First-principles data

Task: estimate the LDA result for MoW(001) (Imma, no. 74) (4.5 Å thick) (remark: doubtful).
Answer: density of states within about 0.2 eV of the Fermi level 0.874 states/eV per atom

Task: estimate the GGA-PBE result for ZrHfCN(110) (P4/mmm, no. 123) (9.2 Å thick).
Answer: density of states within about 0.2 eV of the Fermi level 0.201 states/eV per atom

Q: What does r²SCAN give for Ni2LuB2C(100) (I4/mmm, no. 139) (6.9 Å thick)?
A: The density of states within about 0.2 eV of the Fermi level is 0.492 states/eV per atom.

Q: What does GGA-PBEsol give for orthorhombic PtSi(100) (5.6 Å thick)?
A: The density of states within about 0.2 eV of the Fermi level is 0.615 states/eV per atom.

Q: What does MS2 give for Hg2Mg(101) (I4/mmm, no. 139) (10.5 Å thick) (remark: doubtful)?
A: The density of states within about 0.2 eV of the Fermi level is 0.342 states/eV per atom.

Task: estimate the GGA-PBE result for InAgSe2(100) (P4/nmm, no. 129) (5.9 Å thick).
Answer: density of states within about 0.2 eV of the Fermi level 0.586 states/eV per atom

Task: estimate the r2SCAN+D3(BJ)-ATM+SOC result for a 2D sheet of 1T-TiTe2 (P-3m1, no. 164) (5L).
Answer: density of states within about 0.2 eV of the Fermi level 0.422 states/eV per atom

Task: estimate the GGA-PBEsol result for rock-salt ScC(001) (4.6 Å thick).
Answer: density of states within about 0.2 eV of the Fermi level 1.223 states/eV per atom

Task: estimate the GGA-PBEsol result for a (010)-cut slab of VNb (around 14 Å thick, {110} surface in the parent cubic setting, substitutional W on the outermost V sites).
Answer: density of states within about 0.2 eV of the Fermi level 1.248 states/eV per atom

Task: estimate the GGA-PBE result for a (111)-cut slab of CoSi2 (~12 Å thick, outermost Si replaced by Cu).
Answer: density of states within about 0.2 eV of the Fermi level 0.464 states/eV per atom

Q: What does GGA-PBEsol give for the (100) surface of orthorhombic TiNiSi (Pnma) (6.1 Å film)?
A: The density of states within about 0.2 eV of the Fermi level is 0.785 states/eV per atom.

Q: What does WC give for Nb2AsP(010) (Imm2, no. 44) (8.5 Å thick)?
A: The density of states within about 0.2 eV of the Fermi level is 0.711 states/eV per atom.

Task: estimate the vdW-DF-cx result for the (100) surface of CaGa (Cmcm) (5.9 Å film).
Answer: density of states within about 0.2 eV of the Fermi level 0.400 states/eV per atom

Task: estimate the GGA-PBE result for NiScSi(010) (Pnma, no. 62) (4.0 Å thick).
Answer: density of states within about 0.2 eV of the Fermi level 0.561 states/eV per atom

Task: estimate the GGA-PBEsol result for HgK2As(10-10) (P6_3/mmc, no. 194) (13.5 Å thick) (remark: doubtful).
Answer: density of states within about 0.2 eV of the Fermi level 0.221 states/eV per atom

Task: estimate the r²SCAN result for a (100)-cut slab of NiPdGe2 (thickness ≈ 9 Å, indices referred to the ordered cell).
Answer: density of states within about 0.2 eV of the Fermi level 0.461 states/eV per atom